Computed values

DFT (PBE) run on CsRbW4O12 in F-43m (remark: doubtful: the cell and its end members may not have kept one structure) finished: mixing enthalpy with respect to Fd-3m CsW2O6 and Fd-3m RbW2O6 = 0.054 meV per atom